[PBE] CeOsSi (space group I41md): formation energy = -0.51 eV/atom